initially bare Si(100), with buckled dimers (p(2×2)), then modified (added Cl: 10.2 per nm²), recoil ejection of Si from the surface, kick along the outward normal to the Si atom and not to its ligands, which has 1 Si-Si and 3 Si-Cl bonds to the surface or its ligands and lies 1.03 Å below the highest atom, 1.18 nm² cell at 0 K, one trajectory after a recoil of 4.316 eV, the departing fragment being the kicked atoms with any ligands that hung on them, less any that have broken away / r2SCAN molecular dynamics / kinetic energy associated with the fragment's normal velocity at 50.89 fs: 0.70 eV
GaAs (gallium(III) arsenide), Mg–vacancy complex (Mg_Ga–Vac_Ga), charge -2, atom: Mg with 4 As at 2.55 to 2.73 Å, part of the defect / PBEsol ΔSCF on r2SCAN geometries (remark: such values missed their lab check, which had only other elements; one k-point can split like atoms by about 0.3 eV; the frozen core may make Mg's shifts 10 to 20% too large; less sure, as charge may have moved towards the hole) / Mg 2p binding energy minus that of magnesium substituting for gallium in charge state -1: 0.35 eV